First-principles data

## H$_{2}$O adsorbed on the Mo(110) surface precovered with 8.9 × 10^14 Cl atoms/cm², surface cell area 1.12 nm²
rev-vdW-DF2 results
remark: this method missed its lab check on clean surfaces
adsorption energy, with more negative values meaning stronger binding: -0.16 eV